First-principles data

Compound & Space group & Method & Result \\
\hline
NTi$_{3}$Zr & Pm$\bar{3}$m & r2SCAN & elastic modulus c$_{11}$ 218 GPa; elastic modulus c$_{12}$ 121 GPa; elastic modulus c$_{44}$ 88.0 GPa \\
Co$_{2}$Si$_{4}$Y$_{3}$ & C2/m & r2SCAN & elastic modulus c$_{46}$ 1.2 GPa \\
CrP$_{4}$V & Cm & r2SCAN & elastic modulus c$_{44}$ 153 GPa; elastic modulus c$_{55}$ 141 GPa; elastic modulus c$_{66}$ 125 GPa; elastic modulus c$_{15}$ 7.4 GPa; elastic modulus c$_{25}$ 14.6 GPa; elastic modulus c$_{35}$ -8.9 GPa \\
Zr6C5 & C2/m & r2SCAN & elastic modulus c$_{11}$ 379 GPa; elastic modulus c$_{12}$ 88.6 GPa; elastic modulus c$_{13}$ 96.7 GPa; elastic modulus c$_{22}$ 390 GPa; elastic modulus c$_{23}$ 96.3 GPa; elastic modulus c$_{33}$ 393 GPa \\